ordered Ga₀.₂₅Al₀.₇₅As (112̄0) surface [#164], slab thickness = 7.5 Å by GGA-PBEsol → electron work function 5.39 eV